First-principles data

Formula; Symmetry; Case; Functional; Remark; Surface energy per unit area [J/m²]
BiIn3Te3 (bismuth indium telluride); Cm, monoclinic; (11-3) surface; r2SCAN+rVV10; -; 0.43
Ca5Nb4O15 (calcium niobium oxide); P-3m1, trigonal; (10-10) surface; r2SCAN+rVV10; perhaps lowered by a distortion; 1.01
Bi11CrF36 (bismuth chromium fluoride); C2, monoclinic; (10-1) surface; GGA-PBEsol; -; 0.32
Ti4Al; Imma; (012) surface; GGA-PBEsol; -; 2.07
CdBeGe2N4(101) surface; I-4, tetragonal; -; r²SCAN; may be polar; 1.84
intermetallic TaWMo(113) surface; Fmm2, orthorhombic; -; r²SCAN; -; 3.11
KNaPrNbO5; P4/nmm; (001) surface; r²SCAN; -; 0.63
intermetallic Y2Rh2In(013) surface; Immm, orthorhombic; -; r²SCAN; -; 1.30